Simulation summary

(11-20)-oriented intermetallic Ba<sub>6</sub>NiCu surface (P-31c), 7.6-Å-thick slab / PBEsol / electron work function 2.32 eV
barium magnesium germanide BaMg<sub>2</sub>Ge<sub>2</sub> (I4/mmm), (100) slab, 4.6-Å-thick slab / r²SCAN+SOC / electron work function 2.63 eV
(010)-oriented intermetallic ScHfAu<sub>4</sub> surface (C2/m), 3.5-Å-thick slab / HSE12s / electron work function 4.25 eV
(110)-oriented intermetallic Co<sub>3</sub>Cu<sub>2</sub>Al<sub>8</sub> surface (Cmmm), 13.1-Å-thick slab / LDA / electron work function 4.30 eV